Zn4S2SeTe in Pmm2, -1% biaxial strain in the (010) plane by GGA-PBEsol → maximum first-shell bond length around selenium 2.435 Å, strain along the (010) plane normal 0.777 %
Na<sub>3</sub>In<sub>2</sub>CoO<sub>6</sub> in C2/m by LAK (remark: doubtful) → effective mass of electrons 3.40 m0